DFT results

We ran r2SCAN on a (010)-oriented monoclinic TlAlSiO4 surface [#14] and found that its semilocal electron affinity is 3.16 eV and its semilocal ionisation energy is 7.11 eV.